According to PET-OMat-S (machine-learned potential), Li₂AuSn intermetallic (space group F4̄3m) (remark: without LO-TO splitting) has a top optical phonon of 325 cm-1. At the PBEsol level, β-Ge₃N₄ (space group P6₃/m) (ε_biax = +3% in the (0001) plane) shows a lattice constant a of 8.298 Å, a lattice constant c of 3.048 Å, a density of 5.004 g/cm³, a mean distance to the nearest neighbour of 1.857 Å, a shortest distance from N to its first shell of neighbours of 1.854 Å and a longest distance from N to its first shell of neighbours of 1.890 Å. In the lab, unstrained Ge3N4 (rhombohedral, R-3) shows a density of 5.25 g/cm³ (pycnometry). In the lab, unstrained Ge3N4 (β, P63/m) shows a = 8.028, c = 3.077 Å. According to optB88-vdW, wurtzite ZnSe (space group P63mc) (+2% biaxial strain in the (0001) plane) has a computed smallest direct gap of 1.045 eV. Measurements on unstrained ZnSe (wurtzite, P63mc) find a band gap of 2.8 eV (300 K, direct). At the r2SCAN level, the tin tungsten oxide SnWO₅ (space group Cc) shows an energy of formation of -2.0 eV/atom. At the PBEsol level, Ba3In2O3S3 (space group Imm2) shows an energy of formation of -1.7 eV/atom. At the revTPSS level, CoGe₃Pt₃Si (space group Pm) (in the unit cell of CoNi₃SiGe₃) shows a density of states within about 0.2 eV of the Fermi level of 0.229 states/eV per atom. At the PBEsol level, LuCoGa₅ intermetallic (space group P4/mmm) (-1% strain applied along the [001] axis) shows a density of states within about 0.2 eV of the Fermi level of 0.299 states/eV per atom. According to PBEsol, GeLi₂MoO₆ (space group R3̄) (pressurized to 6 GPa) has a volume of 9 Å³/atom.